DFT results

| Formula | Space group | System | Theory | Remark | Spin-spin contribution to the zero-field splitting D [MHz] | Absolute value of the rhombic ZFS parameter E (spin-spin part) [MHz] |
|---|---|---|---|---|---|---|
| C | Fd-3m | Al on C's site next to Be on C's site, charge +1, spin 1, about C3v symmetry | r2SCAN on HSE06 geometries | such values missed their lab check; not corrected for spin contamination | 1237 | 0.00 |
| 4H-SiC | - | complex formed by Mg substituting for Si and Mg substituting for Si, 4H polytype, Si(h) and Si(k) sites, q = +1, S = 5/2, symmetry ~Cs | DD-PBE0 on HSE06 geometries | such values missed their lab check; not corrected for spin contamination; values under 150 MHz may be the supercell's | -218 | 52 |